Computed values

Within HSE06-D3(BJ)//r2SCAN+rVV10, (cyclopentadienyl)tris(dimethylamido)zirconium adsorbed on a full inhibitor layer of (dimethylamino)trimethylsilane (bound by SiMe3(NMe2) + H* → SiC3H9* + C2H7N; 2.5 per nm²) on amorphous HfO2 with 6.7 OH per nm² (1.19 nm² cell) (remark: not checked against measurements; one patch of a glass that a learned potential made) is found to have a non-dissociative adsorption energy (negative if bound) of -0.90 eV.